Calculated properties

crystal	space group	case	theory	remark	result
Pb2H3Br	P-3m1	-	PBEsol	-	mean density of states in a window of roughly ±0.2 eV centred on E_F 0.058 states/eV per atom
Pd2GeSe6	C2/m	-	MS-PBEl	-	mean density of states in a window of roughly ±0.2 eV centred on E_F 0.222 states/eV per atom
Ti2Rh2ZnCu	C2/m	-	r2SCAN	-	mean density of states in a window of roughly ±0.2 eV centred on E_F 0.625 states/eV per atom
Hf4TiN4	I4/m	-	BEEF-vdW	-	mean density of states in a window of roughly ±0.2 eV centred on E_F 0.482 states/eV per atom
Ge3Si4C3	Cm	external pressure of 8 GPa	PBEsol+D3(BJ)	doubtful: the cell's symmetry or starting geometry may have kept it from a lower structure	mean density of states in a window of roughly ±0.2 eV centred on E_F 0.137 states/eV per atom
KMn2H7	Cmmm	-	LDA	-	mean density of states in a window of roughly ±0.2 eV centred on E_F 0.359 states/eV per atom; spin polarization around the Fermi energy -55.81 %; largest single-site spin moment (m_max) 2.822 μ_B
Cd6Au	R-3	with the lattice vectors of Cd6Cu	PBEsol+SOC	-	mean density of states in a window of roughly ±0.2 eV centred on E_F 0.279 states/eV per atom
Hf4AuCu2Ga	R-3m	-	SOGGA	-	mean density of states in a window of roughly ±0.2 eV centred on E_F 0.885 states/eV per atom
NiCuAl	Imma	external pressure of 6 GPa	PBEsol	-	mean density of states in a window of roughly ±0.2 eV centred on E_F 0.487 states/eV per atom
TiAg2Al	Fm-3m	-	HSEsol	-	mean density of states in a window of roughly ±0.2 eV centred on E_F 0.398 states/eV per atom; average v_F 5.512 10⁵ m/s; Voigt–Reuss–Hill shear modulus 36.06 GPa; E_Hill 99.33 GPa; elastic stiffness coefficient c11 145.7 GPa; elastic stiffness coefficient c12 129.3 GPa
V2PdAu	P4/mmm	with the lattice vectors of V2PdCu	HSE06	-	mean density of states in a window of roughly ±0.2 eV centred on E_F 0.644 states/eV per atom; average v_F 3.935 10⁵ m/s; Voigt–Reuss–Hill shear modulus 130.4 GPa; E_Hill 345.1 GPa; elastic stiffness coefficient c11 421.1 GPa; elastic stiffness coefficient c12 343.9 GPa
Ru4CoNi3	Imm2	external pressure of 20 GPa	vdW-DF	-	mean density of states in a window of roughly ±0.2 eV centred on E_F 1.093 states/eV per atom; spin polarization around the Fermi energy -6.42 %; largest single-site spin moment (m_max) 0.728 μ_B